At the MS0 level, Nb2Co2In (space group #127) shows an average DOS within approximately ±0.2 eV of the Fermi level of 0.724 states/eV per atom.

According to HSEsol, CaMgAu2 (space group R-3m) has an average DOS within approximately ±0.2 eV of the Fermi level of 0.391 states/eV per atom and a mean magnitude of the group velocity on the Fermi surface of 9.000 10⁵ m/s.

According to DFT-LDA, the (010) surface of Mg2ZrIr3 (space group Cmmm) (20.1 Å film) has an average DOS within approximately ±0.2 eV of the Fermi level of 0.435 states/eV per atom.

At the r2SCAN meta-GGA level, the (100) face of BaPtZn3 (space group #107) (8.8 Å thick film) (remark: doubtful: the cells may differ in a second way, such as a distortion that only some of them made, so their differences needn't come from the stated change) shows an average DOS within approximately ±0.2 eV of the Fermi level of 0.462 states/eV per atom.